DFT results

r²SCAN+U predicts that BiMn2O2(AsO4) in Pnma, orthorhombic has a volume of 14 Å³/atom.
r²SCAN+U gives Al2V4O9 in C2/c, monoclinic a volume of 10 Å³/atom.
r²SCAN gives beta-LiUO2(AsO4) a volume of 14 Å³/atom.
r²SCAN predicts that Zn3MnS4 in P3m1 has a volume of 20 Å³/atom.